- intermetallic Sc<sub>2</sub>TiRh<sub>3</sub>(101) slab (space group P4/mmm), 11.9 Å thick layer: r²SCAN work function 3.48 eV
- intermetallic IrCo<sub>4</sub>Ag<sub>3</sub>(11-20) slab (space group P3m1), 6.7 Å thick layer: r²SCAN+rVV10 work function 4.38 eV
- barium palladium phosphide BaPd<sub>2</sub>P<sub>4</sub> (space group I4/mmm), (100) face, 3.4 Å thick layer: rVV10 work function 4.76 eV
- strontium platinum silicide Sr<sub>2</sub>Pt<sub>4</sub>Si<sub>3</sub> (space group I-4m2), (100) face, 8.3 Å thick layer: WC work function 3.43 eV